{"compound": "NiZrGeAs", "space_group": "P4/nmm, no. 129", "system": "at 4 GPa", "method": "r²SCAN", "net magnetic moment μ [μ_B/atom]": 0.09}
{"compound": "NaFeH3", "space_group": "P63/mmc, no. 194", "system": "spins parallel", "method": "HSE", "net magnetic moment μ [μ_B/atom]": 0.43}
{"compound": "TiMoCo3Pt3", "space_group": "P-4m2, no. 115", "system": "-0.75% biaxial strain in the (001) plane", "method": "GGA-PBEsol", "net magnetic moment μ [μ_B/atom]": 0.35}
{"compound": "NaTi2Cl6", "space_group": "P-31m, no. 162", "method": "GGA-PBEsol", "remark": "doubtful: it relaxed to a cell whose proportions differ from the given one's by over 8%", "net magnetic moment μ [μ_B/atom]": 0.33}
{"compound": "PuGe2", "space_group": "P6/mmm, no. 191", "method": "HSE", "remark": "not the ground state; doubtful: the cell isn't fully relaxed", "net magnetic moment μ [μ_B/atom]": 1.71}
{"compound": "cubic perovskite potassium trifluoronickelate", "method": "WC", "net magnetic moment μ [μ_B/atom]": 0.00}
{"compound": "RbCo2Se2", "space_group": "I4/mmm, no. 139", "method": "PBEsol+SOC", "net magnetic moment μ [μ_B/atom]": 0.35}
{"compound": "iron distannide (FeSn2)", "space_group": "Fddd, no. 70", "method": "HSE", "net magnetic moment μ [μ_B/atom]": 0.85}
{"compound": "IrCo2PtSi4", "space_group": "Pmmm, no. 47", "method": "MVS", "net magnetic moment μ [μ_B/atom]": 0.22}
{"compound": "CoNi4Cu4In3", "space_group": "P3m1, no. 156", "system": "at 3 GPa", "method": "HSE", "net magnetic moment μ [μ_B/atom]": 0.25}
{"compound": "Mo2Zr2S5Te3", "space_group": "P3m1, no. 156", "system": "on the lattice of Mo2W2S5Te3", "method": "rVV10", "net magnetic moment μ [μ_B/atom]": 0.04}
{"compound": "orthorhombic CaVO3", "space_group": "Pnma", "system": "at 8 GPa", "method": "GGA-PBEsol", "net magnetic moment μ [μ_B/atom]": 0.04}
{"compound": "CrCu3", "space_group": "Pmmn, no. 59", "system": "+1% biaxial strain in the (001) plane", "method": "r²SCAN", "net magnetic moment μ [μ_B/atom]": 0.00}
{"compound": "ScHfIrCo", "space_group": "F-43m, no. 216", "system": "-2% biaxial strain in the (110) plane", "method": "vdW-DF", "net magnetic moment μ [μ_B/atom]": 0.18}
{"compound": "MnN2Se2", "space_group": "P-3m1, no. 164", "method": "DFT-LDA", "net magnetic moment μ [μ_B/atom]": 0.56}
{"compound": "MnPd2Li", "space_group": "Fm-3m, no. 225", "method": "MS-B86bl", "net magnetic moment μ [μ_B/atom]": 1.16}
{"compound": "In2MnHf2S6", "space_group": "C2/m, no. 12", "method": "HLE16", "net magnetic moment μ [μ_B/atom]": 0.45}
{"compound": "MgBeMn2Te4", "space_group": "Cm, no. 8", "system": "+4.5% uniaxial strain along [010], other dimensions held", "method": "r2SCAN50", "net magnetic moment μ [μ_B/atom]": 0.00}
{"compound": "Sr3RuFe2Se9", "space_group": "P-3m1", "method": "DFT-LDA", "net magnetic moment μ [μ_B/atom]": 0.32}
{"compound": "TiCo", "space_group": "Pm-3m", "system": "-1% biaxial strain in the (110) plane", "method": "rev-vdW-DF2", "net magnetic moment μ [μ_B/atom]": 0.31}
{"compound": "CoNi7", "space_group": "Fm-3m", "system": "-1% biaxial strain in the (001) plane", "method": "MVS", "net magnetic moment μ [μ_B/atom]": 0.91}
{"compound": "Co2Au5Si", "space_group": "Pbam", "method": "PBEsol+SOC", "net magnetic moment μ [μ_B/atom]": 0.24}
{"compound": "Rb3ReH6", "space_group": "Fm-3m, no. 225", "method": "PBEsol+SOC", "net magnetic moment μ [μ_B/atom]": 0.19}
{"compound": "NaCrHfTe4", "space_group": "Cm, no. 8", "system": "spins alternating (110) planes", "method": "HISS", "net magnetic moment μ [μ_B/atom]": 0.00}